Simulation summary

formula  case  functional  remark  barrier height from the adsorbed reactant to the transition state [eV]
dissociation step *Al(CH₃)₃ → *Al(CH₃)₂ + *CH₃ on F/Mo(110) with 10.7 F atoms per nm² already on the surface  1.12 nm² cell  rev-vdW-DF2  this method missed its lab check on clean surfaces' barriers; the layer rearranges into a higher form than its reference, and a lower one may exist; the layer has a lower arrangement that the search missed; the saddle has no imaginary mode on a rigid slab  0.21
scission of surface-bound CHOH into surface-bound CH and OH on Ru(101̄1)  -  RPBE//rev-vdW-DF2  -  0.39